DFT results

* LaMgIn (#194), (11$\bar{2}$0) slab: r²SCAN surface energy 0.78 J/m²
* MgBeB (#216): GGA-PBE volume 11.9 Å³ per atom